formula  system  theory  remark  core-level Hf 4f7/2 binding-energy shift (relative to the substrate's own line) [eV]
a-HfO2 (6.7 F/nm²)  surface Hf atom (bonded to 5 O and F, and to F of the adsorbate; 3.3 Å below the adsorbate-free surface's top heavy atom) beside intact adsorbed MoF6, coverage 0.84 per nm²  PBEsol ΔSCF on r2SCAN+rVV10 geometries  its lab check passed, but had no case like this; one small patch, and a learned potential made the glass; the surface is metastable, as it has a lower form; a bond of the surface opens; less sure for a transition metal in a compound  0.48